DFT results

We ran MACE-MPA-0+D3(BJ) (machine-learned potential) on CdHg₃BeTe₅ (R3m) and found that its volume is 32 Å³/atom.

When Ag₇Cu (I4/mmm) is calculated with DFT (PBEsol), the shear modulus (Hill average) is 36.08 GPa, the Young's modulus (Hill average) is 98.63 GPa, the elastic constant C11 is 146.2 GPa, the elastic constant C12 is 111.6 GPa, the elastic constant C13 is 111.4 GPa and the elastic constant C33 is 148.9 GPa.

When BaLa4Y4 (I4/mmm) is calculated with MS1, the density of states within about 0.2 eV of the Fermi level is 1.410 states/eV per atom.

When Ta₄AlGa (Cmmm) is calculated with r2SCAN meta-GGA, the reflectance at 589 nm is 52.45 %, the refractive index at 589 nm is 3.610, the refractive index at 193 nm is 1.642 and the extinction coefficient at 193 nm is 2.471.

When TaRuN (P4/nmm) is calculated with MACE-MPA-0 (machine-learned potential) (remark: doubtful: it relaxed to a cell whose proportions differ from the given one's by over 8%), the energy of formation is -0.6 eV/atom.

We ran TM on K₂ZrTaO₆ (Fm3̄m) (+0.75% biaxial strain in the (001) plane) and found that its density of states within about 0.2 eV of the Fermi level is 0.528 states/eV per atom.

When Na₂CuCl₃ (I4/mmm) is calculated with r2SCAN meta-GGA, the energy of formation is -1.5 eV/atom.

When SnGe (Pmma) is calculated with BLYP, the transverse speed of sound in a polycrystal is 2.197 km/s and the elastic Debye temperature is 226.9 K.

When C6H11F6N2P (P21/c) is calculated with DSH, the computed smallest direct gap is 8.606 eV.

We ran MACE-MPA-0 (machine-learned potential) on Zn₂Hg₃SSe₄ (R3m) and found that its energy of formation is -0.4 eV/atom.

When GdCoAl₂ (Cmmm) is calculated with MACE-MPA-0 (machine-learned potential), the bulk modulus is 87 GPa.

We ran r2SCAN meta-GGA on AlSc₇N₈ (R3̄m) and found that its volume is 11 Å³/atom.

We ran r2SCAN meta-GGA on IrRh₂Pt₁₂ (I4/m) (at 10 GPa) and found that its reflectance at 589 nm is 78.14 %, its refractive index at 589 nm is 2.133, its extinction coefficient at 589 nm is 5.406, its refractive index at 193 nm is 1.013 and its extinction coefficient at 193 nm is 1.468.

We ran DFT-LDA on YIrGe₂ (Cmcm) and found that its density of states within about 0.2 eV of the Fermi level is 0.421 states/eV per atom.

When Co₄Au₅In (P4/mmm) is calculated with LDA (VWN), the computed band gap is 0.0 eV.

When TaNbWMo (F4̄3m) is calculated with HISS, the volume is 17 Å³/atom.

We ran r²SCAN+rVV10 on Ca2MnI6 (P-31m) (at 1 GPa) and found that its largest spin moment on one atom is 4.483 μB.

We ran rSCAN on Na₂CdBr₄ (Cmmm) (-2.25% uniaxial strain along [001]) and found that its onset of strong absorption (10 per μm) is 4.722 eV, its reflectance at 589 nm is 9.092 %, its refractive index at 589 nm is 1.863, its extinction coefficient at 589 nm is 0.000, its refractive index at 193 nm is 2.323 and its extinction coefficient at 193 nm is 0.432.

We ran HSEsol on Ca₂Co₃Cd (R3̄m) and found that its density of states within about 0.2 eV of the Fermi level is 0.307 states/eV per atom, its spin polarisation near the Fermi level is 54.34 % and its largest spin moment on one atom is 1.953 μB.

We ran MACE-MPA-0 (machine-learned potential) on Al₄SnSb₂Se (I4̄2m) (on the lattice of Ga4SnSb2Se) and found that its bulk modulus is 50 GPa.

We ran MS-PBEl on In₂AlSe₄ (I4̄) and found that its volume is 31 Å³/atom.

When Y₄Co₂InGa₃ (Cm) (-1.5% uniaxial strain along [010]) is calculated with PET-OMat-S (machine-learned potential), the volume is 21 Å³/atom.

We ran DFT (PBEsol) on MoPd₃ (R3̄m) and found that its elastic constant C13 is 128.4 GPa, its elastic constant C33 is 405.3 GPa, its elastic constant C44 is 72.49 GPa, its Poisson's ratio (Hill average) is 0.365, its longitudinal speed of sound in a polycrystal is 5.145 km/s and its transverse speed of sound in a polycrystal is 2.372 km/s.

We ran rVV10 on C₉H₆FNO₃Te (P1̄) and found that its volume is 11 Å³/atom.